Formula  Symmetry  Theory  Average DOS within approximately ±0.4 eV of the Fermi level [states/eV per atom]
Rb  P1, no. 1  PBE+D4  0.894